Calculated properties

acid hydrolysis by H3O⁺ of the Si–H bond of the silicon model cluster SiH2(SiH3)–H in water (3 additional explicit water molecules, 1 M etchant, direct pathway without adduct formation) was studied in B3LYP-D4/C-PCM (remark: this method missed its lab check; probably too high, as the hydronium must stay beside the bond), where its Gibbs energy rise at 25 °C (between the two points that set ωB97M-V's barrier) equals 142.1 kJ/mol.

Within B3LYP-D4/C-PCM, the attack of HF2⁻ on SiF3-CH2Si(OH)3 (a cluster representing SiC or SiCO) with Si–C cleavage in water (3 additional explicit water molecules, 1 M etchant, associative mechanism) (remark: this method missed its lab check) is found to have a Gibbs energy rise at 25 °C (between the two points that set ωB97M-V's barrier) of 122.4 kJ/mol.

Within B3LYP-D4/C-PCM, the aqueous cleavage of the Ge-Ge bond of Ge(OH)2-Ge on an edge of a ten-atom cage cut from germanium and capped with H, as on a (100) face (a cluster model of germanium) by F⁻ (3 additional explicit water molecules, 1 M etchant, associative mechanism) (remark: this method missed its lab check; ωB97M-V's barriers for Ge and SiGe are far above those from measured etch rates) is found to have a Gibbs energy rise at 25 °C (between the two points that set ωB97M-V's barrier) of 132.9 kJ/mol.

the aqueous cleavage of the Al-N bond of Al(OH)2(H2O)-NHAl(OH)2(H2O) (a cluster model of AlN) by H3PO4 (3 further explicit waters, etchant at 1 mol/L, a path on which the metal first binds the new group) was studied in B3LYP-D4/C-PCM (remark: this method missed its lab check; the metal has fewer neighbors than in many solids, so may react far more easily than its film; the metal may hold too few waters; ωB97M-V's barriers on metals are below measured ones; forms with a further bridge, which can be much lower, were left out), where its Gibbs energy rise at 25 °C (between the two points that set ωB97M-V's barrier) equals 48.3 kJ/mol.

Within B3LYP-D4/C-PCM, the aqueous cleavage of the Hf-O bond of Hf(OSiH3)2(OH)-OSiH3 (a cluster model of a silicate of Hf) by H3PO4 (3 further explicit waters, etchant at 1 mol/L, a path on which the metal first binds the new group) (remark: this method missed its lab check; the metal has fewer neighbors than in many solids, so may react far more easily than its film; the metal may hold too few waters; ωB97M-V's barriers on metals are below measured ones; forms with a further bridge, which can be much lower, were left out) is found to have a Gibbs energy rise at 25 °C (between the two points that set ωB97M-V's barrier) of 62.4 kJ/mol.

the reaction of the OH⁻ anion with Si(OH)2F–OSiH3 (model compound for SiO2) that cleaves the Si–O linkage in water (6 additional explicit water molecules, 1 M etchant, associative mechanism) was studied in B3LYP-D4/C-PCM (remark: this method missed its lab check), where its Gibbs energy rise at 25 °C (between the two points that set ωB97M-V's barrier) equals 68.9 kJ/mol.

Within B3LYP-D4/C-PCM, H2O2/HF oxidation of the Si-H bond in the SiGe cluster model SiH(GeH3)2-H, in water (1 mol dm⁻³ preassociated etchant, 3 further water molecules treated explicitly, oxidation in more than one elementary step) (remark: this method missed its lab check) is found to have a Gibbs energy rise at 25 °C (between the two points that set ωB97M-V's barrier) of 133.1 kJ/mol.

Within B3LYP-D4/C-PCM, Si–F bond cleavage in Si(OH)3-F by OH⁻ in aqueous solution (2 additional explicit water molecules, 1 M etchant, associative mechanism) (remark: this method missed its lab check) is found to have a Gibbs energy rise at 25 °C (between the two points that set ωB97M-V's barrier) of 58.3 kJ/mol.

Within B3LYP-D4/C-PCM, Si–Si bond cleavage by water in the Si cluster model Si(SiH3)F2-SiH3 in the aqueous phase (in neat water with 6 additional explicit waters, associative route) (remark: this method missed its lab check) is found to have a Gibbs energy rise at 25 °C (between the two points that set ωB97M-V's barrier) of 81.4 kJ/mol.

the aqueous oxidation of the Si-Si bond of Si(SiH3)3-SiH3 (a cluster model of silicon) by ClO⁻ (3 further explicit waters, etchant at 1 mol/L, multistep oxidation) was studied in B3LYP-D4/C-PCM (remark: this method missed its lab check; only the oxidant's O transfer was searched, and its Cl transfer may be much faster), where its Gibbs energy rise at 25 °C (between the two points that set ωB97M-V's barrier) equals 62.5 kJ/mol.

Within B3LYP-D4/C-PCM, the aqueous cleavage of the B-O bond of B(OH)2-OSi(OH)3 (a cluster model of borosilicate glass) by OH⁻ (1 further explicit water, etchant at 1 mol/L, associative path) (remark: this method missed its lab check; with so few waters the barrier may be far off) is found to have a Gibbs energy rise at 25 °C (between the two points that set ωB97M-V's barrier) of 47.1 kJ/mol.

Within B3LYP-D4/C-PCM, the Si-H bond of Si(OSiH3)(SiH3)2-H, a model cluster for native silicon oxide, oxidized by aqueous H2O2 with added HF (1 mol dm⁻³ preassociated etchant, 3 further water molecules treated explicitly, oxidation in more than one elementary step) (remark: this method missed its lab check) is found to have a Gibbs energy rise at 25 °C (between the two points that set ωB97M-V's barrier) of 100.0 kJ/mol.